Calculations on trigonal WVSe2Te2 [No. 156] (on the lattice of WMoSe2Te2) with LDA yield a largest atomic spin magnetic moment of 0.596 μB.

Calculations on a sheet of CoCl2 with PBEsol yield a largest atomic spin magnetic moment of 2.430 μB.

With r2SCAN, we obtain for monoclinic TlCrSe2O8 [No. 12] a largest atomic spin magnetic moment of 2.860 μB.

With PBE, we obtain for orthorhombic Ba3Mn4Bi6Sb2 [No. 55] a largest atomic spin magnetic moment of 3.530 μB.